formula  symmetry  method  hole mass (harmonic mean over directions) [m_e]
C5H8Se3  C2/c, No. 15  r2SCAN+rVV10  1.847